First-principles data

Formula & Space group & System & Functional & Remark & Electron effective mass [m_e] \\
\hline
Ca5ZnO6 (calcium zinc oxide) & P-3m1, No. 164 & - & r2SCAN meta-GGA & - & 0.67 \\
Ga3P2As & P3m1, No. 156 & shear strain of +3% between the [11-20] and [0001] directions & GLLB-SC & - & 0.19 \\
AlB7N8 & Fmm2, No. 42 & 0.5 GPa & r2SCAN+D3(BJ) & doubtful & 0.92 \\
Ba2Cd2BiAsF2 & P4mm, No. 99 & +1% biaxial strain in (001), no Poisson relaxation & GGA-PBE & - & 0.20 \\
AlIn3P4 (aluminum indium phosphide) & P-43m, No. 215 & - & LDA (VWN) & - & 0.11 \\
MnNiF4 & Cmmm & - & GGA-PBEsol & doubtful & 2.42 \\
Pb2TiSnO6 (lead titanium tin oxide) & Pmm2, No. 25 & shear strain of +1.8% between the [010] and [001] directions & r2SCAN meta-GGA & - & 0.64 \\
NaPF4 & Cmcm, No. 63 & lattice parameters set to NaBF4 values & r2SCAN meta-GGA & - & 1.29 \\